1. scandium titanium rhodium germanide ScTiRh4Ge4 in Cmmm: PET-OMAD-S (machine-learned potential) isotropic aggregate V_S 2.185 km s⁻¹, Debye temperature from elastic wave velocities 292.0 K
2. Ag2Si in Immm: DFT-PBEsol isotropic aggregate V_S 1.608 km s⁻¹, Debye temperature from elastic wave velocities 215.4 K